r²SCAN gives monoclinic UTiO5 in C2/c a net magnetic moment μ of 0.0 μB/atom.
r2SCAN+U predicts that LiNiVF7 in C2 (element: Li) has an energy relative to competing phases after complete removal of lithium of 54 meV per atom.
r²SCAN gives hexagonal Sr3AgAu2Sb3 in P63/mmc an atomic volume of 28 Å³/atom.
r2SCAN+rVV10 predicts that TlAgS in P213 has a net magnetic moment μ of 0.0 μB/atom.
r²SCAN predicts that orthorhombic Sc3FeC4 in Immm has a formation enthalpy of -0.5 eV per atom.
r2SCAN+rVV10 gives cubic Tl3BiSe4 in I-43m a net magnetic moment μ of 0.0 μB/atom.
GGA-PBE predicts that TiNb3 in Fm-3m has a volumetric mass density of 7.60 g/cm3, a decomposition energy ΔE_d (compound minus competing phases) of 38 meV per atom, a cohesive energy of 6.52 eV per atom and an electronic DOS g(E_F) of 2.01 per eV per atom.
r²SCAN gives CaPt4Be4 in I4/mmm a bulk modulus K of 154 GPa.
r²SCAN predicts that orthorhombic WCo5P3 in Amm2 has a net magnetic moment μ of 0.4 μB/atom.
r2SCAN+rVV10 gives Tl2HgSe4 in Cmc21 a formation enthalpy of -0.2 eV per atom.
r2SCAN+rVV10 predicts that tetragonal BeP2O6 in P43212 has a calculated band gap of 6.7 eV.
HSE gives AgCuBr2 in P-4m2 a calculated smallest valence-to-conduction band separation at the same k-point of 1.98 eV.
r2SCAN+rVV10 gives monoclinic Ba4CdZnP4 in P21 a calculated smallest valence-to-conduction band separation at the same k-point of 0.94 eV.
r²SCAN predicts that K2LaIrO6 in Fm-3m has a formation enthalpy of -1.8 eV per atom.
r²SCAN predicts that tetragonal CsIr2Ge2 in I4/mmm has a formation enthalpy of -0.3 eV per atom.
r2SCAN+rVV10 predicts that orthorhombic Tl5Tm2Bi3Te10 in Cmcm (remark: 4f levels left out) has a calculated band gap of 0.6 eV.